the aqueous cleavage of the Si-O bond of Si(OH)3-OSiH3 (a cluster model of SiO2) by HF2⁻, 2 further explicit waters, etchant at 1 mol/L, associative path | r²SCAN-D4/SMD//B3LYP-D4 (remark: this method missed its lab check) | ΔG of the product complex vs. separated reactants (25 °C) -4.6 kJ/mol
aqueous cleavage of the Si-Si bond of SiH2(OH)-SiH2PH2 (a cluster model of phosphorus-doped silicon) by F⁻, 3 further explicit waters, etchant at 1 mol/L, associative path | DLPNO-CCSD(T)/CBS//B3LYP-D4 plus ωB97M-V/SMD solvation (remark: this method missed its lab check) | ΔG of the product complex vs. separated reactants (25 °C) -59.7 kJ/mol
breaking of the Ge-Sn bond in a cluster model of GeSn, Ge(OH)3-SnH3, on reaction with OH⁻ in the aqueous phase, 3 further explicit waters, etchant at 1 mol/L, associative path | LC-ωPBE-D3(BJ)/SMD//B3LYP-D4 (remark: this method missed its lab check) | ΔG of the product complex vs. separated reactants (25 °C) 16.1 kJ/mol
oxidation of the Si–Si bond in the silicon cluster model SiHF2-SiH3 by HO2⁻ in aqueous solution, 3 further explicit waters, etchant at 1 mol/L, multistep oxidation | LC-ωPBE-D3(BJ)/SMD//B3LYP-D4 (remark: this method missed its lab check) | ΔG of the product complex vs. separated reactants (25 °C) -594.5 kJ/mol
the aqueous cleavage of the Sn-O bond of Sn(OH)3-OSn(OH)3 (a cluster model of SnO2) by HF2⁻, 3 further explicit waters, etchant at 1 mol/L, a path on which the metal first binds the new group | PBE0-D3(BJ)/SMD//B3LYP-D4 (remark: this method missed its lab check; includes the metal's uptake of water; the metal may hold too few waters; forms with a further bridge, which can be much lower, were left out) | ΔG of the product complex vs. separated reactants (25 °C) -85.8 kJ/mol
the aqueous cleavage of the Si-O bond of Si(C2H5)(OH)2-OSiH3 (a cluster model of a low-k film or a silane's monolayer) by HF with H3O⁺, 3 further explicit waters, etchant at 1 mol/L, its parts already together, associative path | LC-ωPBE-D3(BJ)/SMD//B3LYP-D4 (remark: this method missed its lab check) | ΔG of the product complex vs. separated reactants (25 °C) 17.1 kJ/mol
aqueous cleavage of the Hf-O bond of Hf(OH)3-OZr(OH)3 (a cluster model of doped or mixed HfO2) by F⁻, 3 further explicit waters, etchant at 1 mol/L, a path on which the metal first binds the new group | LC-ωPBE-D3(BJ)/SMD//B3LYP-D4 (remark: this method missed its lab check; includes the metal's uptake of water; the metal may hold too few waters; forms with a further bridge, which can be much lower, were left out) | ΔG of the product complex vs. separated reactants (25 °C) -66.8 kJ/mol
F⁻ pathway for Si–N cleavage of the SiO_xN_y model cluster Si(NHSiH3)(OSiH3)(OH)-NHSiH3 in water, 3 further explicit waters, etchant at 1 mol/L, associative path | ωB97M-V/C-PCM//B3LYP-D4 (remark: this method missed its lab check) | ΔG of the product complex vs. separated reactants (25 °C) -4.7 kJ/mol